Calculated properties

compound & system & theory & remark & Ir-Cl distance in the transition state (breaking bond) [Å] & Cl-Si distance in the transition state (forming bond) [Å] & magnitude of the transition state's imaginary frequency (rigid slab) [cm-1] & net Bader charge on the adsorbate in the transition state [e] & zero-point correction to the forward barrier [eV] \\
\hline
reaction IrCl3* + Si* → IrCl2* + SiCl* on Si-terminated IrSi(011) (axes b < a < c) precovered with 7.6 Si per nm² & surface cell area 1.57 nm² & rev-vdW-DF2 & the surface itself rearranges & 2.98 & 2.19 & 103 & -1.54 & -0.01 \\